HSE gives the vacancy-La pair (V$_{\mathrm{O}}$–La$_{\mathrm{Zr}}$) in monoclinic zirconia (#14) (charge 0, spin 1/2, on the O site with 3 Zr at a mean 2.09 Å, about C1 symmetry, nucleus: Zr with 6 O at 2.03 to 2.28 Å, with the most spin) (remark: hardly checked against measurements for such a metal; the orbital term is left out, and may be large; the isotropic part lacks core polarization) a b(⁹¹Zr) (axial hf coupling, A∥ = a + 2b) of -14.6 MHz.